Calculated properties

At the DFT (PBEsol) level, tetragonal Rb$_2$TeBr$_4$ (#139) (at the lattice parameters of Rb$_2$SeBr$_4$) shows a computed min. direct gap of 1.770 eV.